DFT results

* Pd2SiGeS8 (P-1): DFT (LDA) mean atomic volume 17.7 Å^3/atom